Computed values

[r²SCAN] monoclinic Ti6Ir2In [C2/m, #12]: real part of the dielectric constant at a wavelength of 633 nm = 1.8, imaginary part of the dielectric function at 633 nm = 26
[r²SCAN] orthorhombic W3Mo [Cmcm, #63]: real part of the dielectric constant at a wavelength of 633 nm = 4.2, imaginary part of the dielectric function at 633 nm = 26
[r²SCAN] orthorhombic TaMoB3 [Cmcm, #63]: real part of the dielectric constant at a wavelength of 633 nm = -14, imaginary part of the dielectric function at 633 nm = 28
[r²SCAN] hexagonal LaYIn [P63/mmc, #194]: real part of the dielectric constant at a wavelength of 633 nm = -0.19, imaginary part of the dielectric function at 633 nm = 19